DFT results

clean (001) surface of C54-phase TiSi₂ compared with an amorphous SiO₂ surface bearing 4.1 OH/nm², initial uptake of HfCl4 after the inhibitor trimethoxy(propyl)silane (100 Pa; a layer with a one-molecule gap in each cell wherever it stays), precursor pressure of 10 Pa | transition-state theory on optB88-vdW//r2SCAN+rVV10 (no better than guessing on published processes) (remark: r2SCAN+rVV10 missed its lab check on sticking probabilities; first steps on ideal surfaces, not a film's selectivity; one patch of a glass that a learned potential made; the slab has a lower form; this approach missed its lab check on selectivity; uptake on TiSi2(001) is rough) | orders of magnitude in uptake-rate ratio, TiSi₂(001) over SiO₂, at 150 °C: 0.0 | orders of magnitude in uptake-rate ratio, TiSi₂(001) over SiO₂, at 250 °C: 0.0 | orders of magnitude in uptake-rate ratio, TiSi₂(001) over SiO₂, at 350 °C: 0.0